* otherwise clean Si(001)-2×1, reaction C(CH3)3* → H* + CH2C(CH3)2(g) (β-hydride elimination; the group's β H atom goes to a surface Si atom that is two bonds from its site) at the two atoms of one dimer (Si-C(CH3)3 and Si-H), 2.36 nm² cell: transition-state theory on r2SCAN+rVV10 (remark: not checked against measurements; a state with two lone dangling bonds may have a lower, spin-polarized form) decadic logarithm of the kinetic constant for passing over the barrier, k in s⁻¹, at 400 °C 0.0, decadic logarithm of the kinetic constant for passing over the barrier, k in s⁻¹, at 600 °C 3.1, decadic logarithm of the kinetic constant for passing over the barrier, k in s⁻¹, at 800 °C 5.0, decadic logarithm of the kinetic constant for passing over the barrier, k in s⁻¹, at 1000 °C 6.4
* amorphous In-Ga-Zn oxide (In:Ga:Zn = 10:1:1), In atom (bonded to 5 O; 3.65 Å from the defect) at an O vacancy (charge 0; the missing O was bonded to 3 In; nearest metals In at 1.8 Å, In at 2.3 Å, In at 2.3 Å, In at 3.1 Å and In at 3.6 Å): r²SCAN (remark: such values missed their lab check, which had only other elements; a learned potential made the glass; it may ionize in a larger cell) ¹¹⁵In C_Q -127 MHz, EFG tensor asymmetry 0.10
* a-InGaZnO<sub>4</sub>, O atom (bonded to 3 In and 1 Zn; 2.71 Å from the defect) at an O vacancy (charge 0; the missing O was bonded to 3 In and 1 Zn; nearest metals In at 1.7 Å, Zn at 1.7 Å, In at 2.3 Å, In at 2.6 Å and Ga at 3.6 Å): HSE06 on r2SCAN geometries (remark: such values missed their lab check; a learned potential made the glass) ¹⁷O quadrupole coupling C_Q (eQV_zz/h) 2.88 MHz
* SiHI<sub>3</sub>* dissociation to SiHI<sub>2</sub>* + I* at the (111) surface of copper: rev-vdW-DF2 (remark: it probably has a faster way to split; a reactant or product has no intact minimum) transition-state Si–I bond length for the bond being broken 2.72 Å, TS imaginary mode frequency with a frozen slab (absolute value) 104 1/cm, transition-state net Bader charge of the adsorbate -0.14 e, zero-point vibrational energy correction to the forward reaction barrier -0.03 eV
* amorphous InGaZnO_x (In/Ga/Zn molar ratio 5/1/3), O atom (bonded to 2 In and 2 Zn; 3.94 Å from the defect) at interstitial H (charge +1; as a hydroxyl; nearest metals Zn at 2.2 Å, Ga at 2.4 Å, In at 2.5 Å, In at 2.8 Å and In at 2.9 Å): LAK on r2SCAN geometries (remark: such values missed their lab check; a learned potential made the glass) ¹⁷O quadrupole coupling C_Q (eQV_zz/h) 2.87 MHz
* gas-phase negative ion formation via e⁻ + SbH<sub>2</sub> → SbH + H⁻: ωB97M-V//ωB97X-D3(BJ) (remark: not checked against measurements) thermodynamic threshold energy at 0 K 1.87 eV
* monoclinic HfO<sub>2</sub>(-111) hydroxylated to 2.3 bridged and 2.3 terminal OH groups/nm², surface O atom (bonded to 2 H and Hf; donating an H bond to O; level with the adsorbate-free surface's top heavy atom) beside reacted HfCl4 (split into Cl3Hf (on Hf and O) and Cl (on Hf)), surface coverage 0.76 nm⁻²: HSE06 ΔSCF on r2SCAN+rVV10 geometries (remark: its lab check passed, but had no case like this; other products may be lower) O 1s BE (vs. E<sub>vac</sub> of the adsorbate-free surface, one-point calibration to experiment) 538.73 eV, O 1s core-level shift with respect to the substrate line 3.53 eV
* gas-phase SeF<sub>2</sub> fragmenting into SeF and atomic fluorine: r2SCAN-D4//ωB97X-D3(BJ) (remark: not checked against measurements) D_0 3.57 eV
* dissociation of adsorbed NH<sub>3</sub> into adsorbed NH<sub>2</sub> and H on Mo(110) with 1.1 preadsorbed ethylbenzene molecules per nm², 1.75 nm² cell, PhEt: ethylbenzene: harmonic transition-state theory on RPBE//rev-vdW-DF2 base-10 logarithm of the forward reaction rate constant in s⁻¹ at 200 °C 4.1, base-10 logarithm of the forward reaction rate constant in s⁻¹ at 300 °C 5.5, base-10 logarithm of the forward reaction rate constant in s⁻¹ at 400 °C 6.5, log10 k<sub>b</sub> (s⁻¹ per site, unit coverages) at 300 °C -0.6
* dissociation of adsorbed CH<sub>3</sub>CH<sub>2</sub>CH<sub>3</sub> into adsorbed CH<sub>3</sub>CH<sub>2</sub>CH<sub>2</sub> and adsorbed H on the Si-terminated (021) surface of C49-TiSi<sub>2</sub> (indexed with a < c < b): rev-vdW-DF2 transition-state C–H bond length for the bond being broken 1.50 Å, TS imaginary mode frequency with a frozen slab (absolute value) 1203 1/cm, transition-state net Bader charge of the adsorbate -0.41 e, zero-point vibrational energy correction to the forward reaction barrier -0.15 eV
* the reaction Rh(C2H5)F2* → RhF2* + C2H5* on Al/Rh-terminated RhAl(110): optB88-vdW//rev-vdW-DF2 (remark: this method puts whole depositions too far uphill) reaction energy E<sub>rxn</sub>, non-interacting separate adsorbates 0.42 eV
* Al1 Ni1 (space group #221), [100] tensile test at a constant confining pressure of 4 GPa, other stresses relaxed, stress and strain measured from the hydrostatically compressed state: r²SCAN (remark: not checked against measurements; approximate; only a few wavevectors were tested) critical true stress σ<sub>c</sub> (elastic instability occurs first) 32.4 GPa, relative elongation ΔL/L<sub>0</sub> at the first loss of stability 37.6 %
* Al1 N1, manganese dopant on an aluminum site: DD-RSH-CAM r<sub>min</sub>(Mn–N), charge state q = -1 2.07 Å, manganese displacement from the lattice site in the -1 charge state 0.00 Å
* β-Si3N4(0001) with 6.0 OH and 6.0 NH per nm², carrying the product of Mo(CO)6 → Mo(CO)5* + CO, reaction Mo(CO)5* + H2 → Mo(CO)4(H2)* + CO, 1.50 nm² cell: optB88-vdW//r2SCAN+rVV10 (remark: not checked against measurements; the ligand could probably leave far faster unaided; the slab has a lower form) activation barrier relative to the adsorbed state 1.24 eV, transition-state energy relative to the separated reactants 1.12 eV
* the gas-phase dissociation SnH2(py) → SnH(py) + H, py: pyridine: ωB97M-V//ωB97X-D3(BJ) (remark: not checked against measurements) D_0 2.74 eV
* AlAs (space group F-43m), slip by 1/2[1-10] on (111), in the shuffle set, under 2% compressive biaxial strain in the plane: LDA on r2SCAN geometries (remark: not checked against measurements) γ<sub>usf</sub> with in-plane atomic positions held fixed and relaxation along the plane normal 980 mJ/m²
* otherwise hydrogen-covered silicon (110) surface, reaction Br* + H* → HBr(g) (recombinative desorption) at two bonded surface atoms (Si-Br and Ge-H), 1.25 nm² supercell: HSE06-D3(BJ)//r2SCAN+rVV10 with a CCSD(T) cluster correction (remark: r2SCAN+rVV10 missed its lab check on barriers) E<sub>a</sub> 2.50 eV, reverse activation energy from the adsorbed products 0.04 eV, effective energy barrier including the desorption step (largest climb from any state to any later state) 2.78 eV
* gaseous SiClBrI2⁻, doublet, anion of: bromochlorodiiodosilane: ωB97X-D3(BJ) zero point energy (ZPE) 0.111 eV, lowest harmonic vibrational frequency 48 1/cm, highest harmonic frequency 490 1/cm
* additional calcium atom in the amorphous Al<sub>2</sub>O<sub>3</sub> matrix, total charge +2, E<sub>F</sub> halfway between the band edges, sample mean over cells with the metal at each cell's lowest-energy site: r²SCAN (remark: not checked against measurements; a learned potential made the glass; the glass settled further in some cells) solution energy relative to bulk Ca -3.22 eV, solution energy relative to a free Ca atom -5.33 eV
* hydroxylated α-Al2O3(0001), with 15.3 bridging OH per nm², reaction O-H* + AlBr3 → O-AlBr2* + HBr (first ligand exchange), 1.37 nm² cell: r2SCAN+rVV10 d(H–Br) at the TS (bond formed) 1.54 Å, d(Al–O) at the TS (bond formed) 1.81 Å, d(O–H) at the TS (bond cleaved) 1.55 Å, d(Al–Br) at the TS (bond cleaved) 3.32 Å, lower bound on ν<sub>imag</sub> at the transition state 136 1/cm
* Al-terminated D513 Ni2Al3(0001) with a flat, clean surface, cut with its top layer 1.44 Å above the next (Al) layer, primitive surface cell: LAK + Boltzmann transport (remark: the same calculation in r2SCAN missed its lab check on pure metals) complement of the specularity parameter, 1 - p (0 for specular scattering) 0.086, one surface's contribution to (ρ − ρ<sub>0</sub>)d in a thick film 1.61 μΩ cm nm, diffuse fraction (1 − p) for the unrelaxed atomic positions, 0 for mirror-like reflection 0.083, (ρ<sub>film</sub> − ρ<sub>0</sub>)·t/2 for a thick film with two identical, totally diffuse surfaces 18.82 μΩ cm nm
* the aqueous cleavage of the Si-O bond of Si(OH)3-OSiH3 (a cluster model of SiO2) by HF2⁻ with NH4⁺, 3 further explicit waters, etchant at 1 mol/L, its parts already together, associative path: PBE0-D3(BJ)/SMD//B3LYP-D4 (remark: this method missed its lab check; the change with temperature is unreliable) log10 of the Eyring rate constant per bond (s⁻¹) at 80 °C and 1 M preassociated etchant 3.5
* ionization of [Ru(C<sub>6</sub>H<sub>5</sub>N<sub>3</sub>)(H<sub>2</sub>O)<sub>5</sub>]²⁺ in water to H⁺ and the conjugate base [Ru(C<sub>6</sub>H<sub>4</sub>N<sub>3</sub>)(H<sub>2</sub>O)<sub>5</sub>]⁺, ligand, in any protonation state: benzotriazole: PBE0-D3(BJ)/SMD//B3LYP-D4 with no outer waters and a literature proton hydration energy (remark: the same calculation in ωB97M-V/SMD missed its lab check; the method's mean absolute error on like measurements is 4.1 log units) pK_a at 25 °C 4.3
* isolated Ag⁰–Tl⁰ atom pair, lowest-energy electronic solution found, vs. two non-interacting atoms: scalar-relativistic LDA (remark: not checked against measurements; lacks spin-orbit coupling, which matters here) V(r = 1.2 Å) 133.3 eV, V(r = 1.3 Å) 87.16 eV, V(r = 1.4 Å) 56.59 eV, V(r = 1.5 Å) 36.19 eV, V(r = 1.6 Å) 22.53 eV, V(r = 1.8 Å) 7.636 eV